Crystal & Symmetry & Functional & Modulus of rigidity [GPa] & Young's modulus E [GPa] \\
\hline
Ti$_4$Zn$_2$O & C2/m, monoclinic & DFT-PBEsol & 72 & 186 \\
BaCoO2 & P3121 & r²SCAN+U & 32 & 85 \\
RhSnS & P2$_1$/c, monoclinic & r²SCAN+rVV10 & 75 & 189 \\
MgSn2O3 & Cmcm & DFT (r2SCAN) & 20 & 51 \\